Calculated properties

RPBE ΔSCF on r2SCAN+rVV10 geometries run on Mo(110), with half a layer of O in threefold hollows (2×1), surface Mo atom (bonded to H, O and 10 Mo; 1.1 Å below the adsorbate-free surface's top heavy atom) beside reacted HCl (split into Cl (on Mo) and H (on Mo)), coverage 0.89 per nm² (remark: other products may be lower) finished: core-level Mo 3d5/2 binding energy (from the Fermi level, calibrated to one measured line) = 228.08 eV, core-level Mo 3d5/2 binding-energy shift (relative to the substrate's own line) = 0.18 eV